{"formula": "SiH3(NiPr2) adsorbed on fluorinated monoclinic HfO2(001), with 7.6 bridging F per nm²", "case": "coverage 0.95 per nm², intact", "xc": "HSE06-D3//r2SCAN+rVV10", "remark": "not checked against measurements; one of several forms of this termination; the surface is metastable, as it has a lower form", "adsorption energy (negative if bound) [eV]": -1.09}
{"formula": "W(CO)₆/hydroxylated anatase TiO₂(001), terminal OH density 4.7 nm⁻²", "case": "adsorbed without dissociation, 0.78/nm²", "xc": "HSE06-D3//r2SCAN+rVV10", "remark": "not checked against measurements; the real surface's reconstruction is left out", "adsorption energy (negative if bound) [eV]": -0.76}
{"formula": "Zn(C₂H₅)₂ adsorbed on Cl-precovered Mo(110) with 8.0 Cl atoms per nm²", "case": "simulation cell of 1.12 nm² in the surface plane", "xc": "rev-vdW-DF2", "remark": "this method missed its lab check on clean surfaces; the layer rearranges into a higher form than its reference, and a lower one may exist", "adsorption energy (negative if bound) [eV]": -0.55}
{"formula": "BMe3 adsorbed on Ru(0001), with a quarter layer of O in hcp hollows (2×2)", "case": "adsorbed without dissociation, 0.99/nm²", "xc": "rev-vdW-DF2", "remark": "not checked against measurements", "adsorption energy (negative if bound) [eV]": -0.63}
{"formula": "H₂O on unpassivated Si(111) (2×2) with adatoms and rest atoms", "case": "adsorbed without dissociation, 0.65/nm²", "xc": "r2SCAN+rVV10", "remark": "this method missed its lab check", "adsorption energy (negative if bound) [eV]": -0.36}
{"formula": "CO/IrAl(110) with mixed Al/Ir termination", "xc": "optB88-vdW//rev-vdW-DF2", "remark": "the same calculation in rev-vdW-DF2 missed its lab check", "adsorption energy (negative if bound) [eV]": -2.11, "formation energy (against CH4(g), H2O(g) and H2(g)) [eV]": 0.52}
{"formula": "SbEt3 adsorbed on hydroxylated α-Al2O3(0001), with 15.3 bridging OH per nm²", "case": "adsorbed without dissociation, 0.73/nm²", "xc": "ωB97M-V//r2SCAN+rVV10", "remark": "not checked against measurements", "adsorption energy (negative if bound) [eV]": -0.77}
{"formula": "2-dimethylaminoethanol adsorbed on α-cristobalite SiO2(101) with 4.9 single silanols per nm²", "case": "adsorbed without dissociation, 0.61/nm²", "xc": "HSE06-D3//r2SCAN+rVV10", "remark": "the same calculation in r2SCAN+rVV10 missed its lab check", "adsorption energy (negative if bound) [eV]": -1.21}
{"formula": "TaF₃ adsorbate on an ε-TaN(101̄1) slab with N termination", "xc": "optB88-vdW//rev-vdW-DF2", "remark": "the same calculation in rev-vdW-DF2 missed its lab check", "adsorption energy (negative if bound) [eV]": -4.89, "formation energy (against Ta(s), HF(g) and H2(g)) [eV]": -5.85}
{"formula": "CF adsorbed on bare RuAl(110)", "case": "coverage 1.00 per nm², intact", "xc": "RPBE", "remark": "the same calculation in r2SCAN+rVV10 missed its lab check; at best metastable, as a reacted form is lower in r2SCAN+rVV10", "adsorption energy (negative if bound) [eV]": -4.72}
{"formula": "Al(C₂H₅)₃ on the Al/Ni-terminated (110) surface of NiAl at an initial Cl coverage of 6.4 atoms nm⁻²", "case": "simulation cell of 0.94 nm² in the surface plane", "xc": "rev-vdW-DF2", "remark": "this method missed its lab check on clean surfaces; the layer rearranges into a higher form than its reference, and a lower one may exist; it may split as it lands; the search may have missed a lower arrangement of the layer", "adsorption energy (negative if bound) [eV]": -0.77}
{"formula": "N₂H₄(ads) on β-Si₃N₄(0001), surface termination 6.0 NH₂/nm² + 6.0 NH/nm²", "case": "adsorbed without dissociation, 0.67/nm²", "xc": "HSE06-D3//r2SCAN+rVV10", "remark": "not checked against measurements", "adsorption energy (negative if bound) [eV]": -0.41}
{"formula": "EtCOOH adsorbed on TiN(111), with a full layer of O in the places of the next N, and H on one O in three", "case": "adsorbed without dissociation, 1.08/nm²", "xc": "vdW-DF2", "remark": "not checked against measurements; an idealized termination", "adsorption energy (negative if bound) [eV]": -0.87}
{"formula": "cyclo-CH₂CH₂CH₂CH₂CH₂CH₂CHCH_ads at the Pt(111) surface", "xc": "rev-vdW-DF2", "remark": "this method missed its lab check", "adsorption energy (negative if bound) [eV]": -1.80, "formation energy (against CH4(g) and H2(g)) [eV]": 5.06}
{"formula": "H₂ adsorbed on W(110)-(2×1)-O with 0.5 ML O in threefold hollows", "case": "adsorbed without dissociation, 0.88/nm²", "xc": "vdW-DF2", "remark": "not checked against measurements; at best metastable, as a reacted form is lower in r2SCAN+rVV10", "adsorption energy (negative if bound) [eV]": -0.06}
{"formula": "Sn(tBu)(NMe2)3 adsorbed on bare Cu(111)", "case": "coverage 0.67 per nm², intact", "xc": "rev-vdW-DF2", "remark": "the same calculation in r2SCAN+rVV10 missed its lab check; partly dissociated, with a bond stretched by over 18%; at best metastable, as a reacted form is lower in r2SCAN+rVV10", "adsorption energy (negative if bound) [eV]": -1.53}